{"formula": "InGaAlSb3", "sg": "Imm2", "case": "neutral Ga-on-In antisite, 30-atom supercell, referenced to the pure elements", "xc": "GGA-PBEsol", "formation energy [eV]": -0.11}
{"formula": "rock-salt silver(I) chloride", "sg": "Fm-3m", "case": "neutral Ag vacancy, Ag-rich limit, 32-atom supercell", "xc": "r²SCAN", "remark": "doubtful: it includes the strain energy of another functional's geometry", "formation energy [eV]": 0.48}
{"formula": "wurtzite silicon carbide", "case": "neutral C-on-Si antisite, Si-rich limit, 36-atom supercell", "xc": "LDA", "remark": "doubtful: it includes the strain energy of another functional's geometry", "formation energy [eV]": 4.36}
{"formula": "W3MoO12", "sg": "P4", "case": "neutral W vacancy (site 2 of 3), 32-atom supercell, referenced to the pure elements", "xc": "r²SCAN", "remark": "doubtful: it includes the strain energy of another functional's geometry", "formation energy [eV]": 18.09}
{"formula": "HfN (hafnium mononitride)", "sg": "P6_3/mmc", "case": "neutral N vacancy, Hf-rich limit, 36-atom supercell", "xc": "GGA-PBEsol", "formation energy [eV]": -0.11}
{"formula": "In3As2Sb", "sg": "P3m1", "case": "neutral In-on-As antisite (site 1 of 2), 24-atom supercell, referenced to the pure elements", "xc": "PBE+D3", "remark": "doubtful: it includes the strain energy of another functional's geometry", "formation energy [eV]": 1.62}
{"formula": "Hf2ZrTiO8", "sg": "Pm", "case": "neutral O vacancy (site 2 of 8), 24-atom supercell, referenced to the pure elements", "xc": "MACE-MPA-0 (machine-learned potential)", "formation energy [eV]": 5.86}
{"formula": "Li2TaNbO6", "sg": "R3", "case": "neutral Ta vacancy, 40-atom supercell, referenced to the pure elements", "xc": "MACE-MPA-0 (machine-learned potential)", "formation energy [eV]": 14.60}
{"formula": "Zr3CN", "sg": "R3c", "case": "neutral N vacancy, 30-atom supercell, referenced to the pure elements", "xc": "SCAN", "remark": "doubtful: it includes the strain energy of another functional's geometry", "formation energy [eV]": 3.84}
{"formula": "PbSe (lead(II) selenide)", "sg": "I4/mmm", "case": "neutral Se vacancy, +1% biaxial (001) strain, 32-atom supercell, Se-rich conditions", "xc": "SCAN", "remark": "doubtful: it includes the strain energy of another functional's geometry", "formation energy [eV]": 2.45}
{"formula": "Zn2HfO4", "sg": "Fd-3m", "case": "neutral Zn vacancy, 28-atom supercell, referenced to the pure elements", "xc": "SevenNet-l3i5 (machine-learned potential)", "formation energy [eV]": 5.20}
{"formula": "SnSi5", "sg": "P21/m", "case": "neutral Si vacancy (site 1 of 5), 24-atom cell, Sn-rich", "xc": "GGA-PBEsol", "formation energy [eV]": 2.14}
{"formula": "CdHgTe2", "sg": "R3m", "case": "neutral Te-on-Hg antisite, 28-atom supercell, referenced to the pure elements", "xc": "PBEsol+D3(BJ)", "remark": "doubtful: it includes the strain energy of another functional's geometry", "formation energy [eV]": 1.52}
{"formula": "LiAgTaNbO6", "sg": "C2", "case": "neutral Nb interstitial, 30-atom cell, from the pure elements", "xc": "LAK", "remark": "doubtful: it includes the strain energy of another functional's geometry", "formation energy [eV]": 2.00}
{"formula": "MoWS3Se", "sg": "P3m1", "case": "neutral Se-on-Mo antisite (next to 6 S), 36-atom supercell, referenced to the pure elements", "xc": "r2SCAN+rVV10", "remark": "doubtful: it includes the strain energy of another functional's geometry", "formation energy [eV]": 6.31}
{"formula": "HfTaSi", "sg": "Pnma", "case": "neutral Hf vacancy, 24-atom supercell, referenced to the pure elements", "xc": "GGA-PBEsol", "formation energy [eV]": 5.06}
{"formula": "Al4SbPAs2", "sg": "Pm", "case": "neutral P vacancy, 32-atom cell, from the pure elements", "xc": "r²SCAN", "formation energy [eV]": 4.70}
{"formula": "Al4TeSe2S", "sg": "P3m1", "case": "neutral S vacancy, 32-atom supercell, referenced to the pure elements", "xc": "PBE+D3", "remark": "doubtful: it includes the strain energy of another functional's geometry", "formation energy [eV]": 4.09}
{"formula": "Sc8InGaAl2N12", "sg": "P-1", "case": "neutral N vacancy (site 1 of 6), 24-atom supercell, referenced to the pure elements", "xc": "GGA-PBE", "formation energy [eV]": 2.24}
{"formula": "CaMgGe2Si2", "sg": "R3m", "case": "neutral interstitial C atom, 24-atom supercell, referenced to the pure elements", "xc": "LDA", "remark": "doubtful: it includes the strain energy of another functional's geometry", "formation energy [eV]": 1.91}
{"formula": "Li5PCl2", "sg": "P2/m", "case": "neutral Li vacancy (site 1 of 5), 32-atom cell, from the pure elements", "xc": "LDA", "remark": "doubtful: it includes the strain energy of another functional's geometry", "formation energy [eV]": 2.17}
{"formula": "Sc2Ge2Te5", "sg": "P-3m1", "case": "neutral Ge vacancy, 36-atom supercell, referenced to the pure elements", "xc": "LDA", "remark": "doubtful: it includes the strain energy of another functional's geometry", "formation energy [eV]": 0.48}
{"formula": "GeSi9", "sg": "Cm", "case": "neutral Ge-on-Si antisite (site 2 of 9), Si-rich limit, 30-atom supercell", "xc": "SCAN", "remark": "doubtful: it includes the strain energy of another functional's geometry", "formation energy [eV]": -0.01}
{"formula": "Ti2GaAs3", "sg": "P-6m2", "case": "neutral Ga vacancy, 24-atom supercell, referenced to the pure elements", "xc": "GGA-PBEsol", "remark": "doubtful: it includes the strain energy of another functional's geometry", "formation energy [eV]": 0.50}
{"formula": "Si3Ge5", "sg": "P-43m", "case": "neutral Ge self-interstitial, Si-rich limit, 32-atom supercell", "xc": "MACE-MPA-0 (machine-learned potential)", "formation energy [eV]": 2.77}
{"formula": "SiGe7", "sg": "Pmm2", "case": "neutral Ge vacancy (site 2 of 5), Si-rich limit, 32-atom supercell", "xc": "rVV10", "remark": "doubtful: it includes the strain energy of another functional's geometry", "formation energy [eV]": 2.11}
{"formula": "Sn2SSe3", "sg": "P3m1", "case": "neutral Se-on-Sn antisite (next to 6 Se), 24-atom cell, from the pure elements", "xc": "LAK", "remark": "doubtful: it includes the strain energy of another functional's geometry", "formation energy [eV]": 2.06}
{"formula": "LiTi3S6", "sg": "P-3m1", "case": "neutral Ti-on-Li antisite, 40-atom supercell, referenced to the pure elements", "xc": "r²SCAN", "remark": "doubtful: it includes the strain energy of another functional's geometry", "formation energy [eV]": 0.44}
{"formula": "InGa2Al2As5", "sg": "Cm", "case": "neutral As vacancy (next to 1 Ga and 3 In), 30-atom supercell, referenced to the pure elements", "xc": "MACE-MPA-0 (machine-learned potential)", "formation energy [eV]": 1.26}
{"formula": "YGa2", "sg": "P6/mmm", "case": "neutral Ga vacancy, 24-atom cell, Ga-rich", "xc": "GGA-PBE", "formation energy [eV]": 1.48}
{"formula": "Pb2SSe", "sg": "R-3m", "case": "neutral Pb vacancy, 28-atom supercell, referenced to the pure elements", "xc": "PET-OMat-S (machine-learned potential)", "formation energy [eV]": 1.85}
{"formula": "wurtzite cadmium sulphide", "sg": "P6_3mc", "case": "neutral Cd vacancy, Cd-rich limit, 36-atom supercell", "xc": "SevenNet-0 (machine-learned potential)", "formation energy [eV]": 3.43}